## BaInAlSe4 in P4/nbm
r2SCAN+rVV10, without spin-orbit coupling, over all directions results
average electron effective mass: 0.31 m_e

## Mg3MoO6 in R3
HSE06 with spin-orbit coupling where it matters, over all directions results
average electron effective mass: 2.92 m_e

## Mg2HgS3 in Fdd2
r2SCAN, without spin-orbit coupling, over all directions results
average electron effective mass: 0.28 m_e

## NdHfSbO6 in P312
HSE06 with spin-orbit coupling where it matters, over all directions results
remark: without spin-orbit coupling
average electron effective mass: 0.49 m_e

## GaSiO3 in P-31m
r2SCAN+rVV10, without spin-orbit coupling, over all directions results
average electron effective mass: 0.43 m_e

## Mg2ZnAs2 in P3m1
r2SCAN+rVV10 results
average electron effective mass: 0.23 m_e

## In6TeO12 in R-3
HSE06 with spin-orbit coupling where it matters, over all directions results
average electron effective mass: 0.23 m_e

## TiGeO3 in R-3
DFT (r2SCAN) results
average electron effective mass: 1.93 m_e